Task: estimate the rVV10 result for trigonal tantalum niobium sulfide (TaNbS4) in P3m1 (4/4 SL).
Answer: formation energy per atom -1.2 eV per atom